We ran GGA-PBE on Li2SrSb2 in I4/mmm and found that its V/N is 26 Å3/atom.
When UO2Cl in P21/m is calculated with r2SCAN+rVV10, the V/N is 16 Å3/atom.